Within r2SCAN+rVV10, a surface As atom (bonded to 2 Ga, and to O of the adsorbate; 0.1 Å above the adsorbate-free surface's top heavy atom) beside reacted H2O2 (split into H2O (on Ga) and O (on As and Ga)) on bare GaAs(110) (coverage 0.74 per nm²) (remark: other products may be lower) is found to have a d_min(As–Ga) of 2.45 angstrom, a longest As-Ga bond distance of 2.46 angstrom and a surface–adsorbate As–O bond length of 1.87 angstrom.